DFT results

Q: What does GGA-PBE give for AlInNSb (space group No. 160)?
A: The density of electronic states g(E) within roughly 0.4 eV on either side of the Fermi level is 0.247 states/eV per atom.

Task: estimate the GGA-PBE result for a neutral vacancy on the Pd sublattice in Pd2LaGe2 (space group No. 139) (periodic cell with 25 atoms).
Answer: density of electronic states g(E) within roughly 0.4 eV on either side of the Fermi level 0.608 states/eV per atom

Q: What does GGA-PBEsol give for a neutral Si vacancy in WSiC2 (space group P3m1) (36-atom cell)?
A: The density of electronic states g(E) within roughly 0.4 eV on either side of the Fermi level is 0.329 states/eV per atom.

Task: estimate the AM05 result for a Ti atom occupying a vanadium lattice site in Cu3Au-type Pt3V (with 25% titanium).
Answer: density of electronic states g(E) within roughly 0.4 eV on either side of the Fermi level 0.984 states/eV per atom, spin polarisation in the vicinity of the Fermi level 62.40 %, net magnetic moment of the simulation cell (spin only) 3.962 μB and maximum spin magnetic moment on a single atom 1.341 μB

Task: estimate the GGA-PBEsol result for a Si atom occupying a Ge lattice site in orthorhombic palladium monogermanide (with 12.5% silicon).
Answer: density of electronic states g(E) within roughly 0.4 eV on either side of the Fermi level 0.279 states/eV per atom

Q: What does r²SCAN give for a neutral vacancy on the Pd sublattice (8-fold site) in Pd6AlBBi (space group No. 174) (periodic cell with 27 atoms)?
A: The density of electronic states g(E) within roughly 0.4 eV on either side of the Fermi level is 0.337 states/eV per atom.

Q: What does GGA-PBEsol give for a Li atom occupying a Hg lattice site in HgGeN2 (space group No. 156) (with 25% lithium)?
A: The density of electronic states g(E) within roughly 0.4 eV on either side of the Fermi level is 0.238 states/eV per atom.

Q: What does GGA-PBE give for GaMg14Ba (space group No. 38)?
A: The density of electronic states g(E) within roughly 0.4 eV on either side of the Fermi level is 0.478 states/eV per atom.

Q: What does r2SCAN+SOC give for neutral Si on the W site in WTaSi4 (space group No. 65) (periodic cell with 36 atoms)?
A: The density of electronic states g(E) within roughly 0.4 eV on either side of the Fermi level is 0.216 states/eV per atom.

Q: What does LDA give for RuO2 (space group P42/mnm)?
A: The density of electronic states g(E) within roughly 0.4 eV on either side of the Fermi level is 0.630 states/eV per atom.

Q: What does LDA give for an I atom occupying a Te lattice site in ZrHfSe2Te2 (space group No. 10) (site fraction 1/8)?
A: The density of electronic states g(E) within roughly 0.4 eV on either side of the Fermi level is 0.305 states/eV per atom.

Task: estimate the GGA-PBEsol result for Ga2Cd (space group No. 164) (remark: doubtful).
Answer: density of electronic states g(E) within roughly 0.4 eV on either side of the Fermi level 0.346 states/eV per atom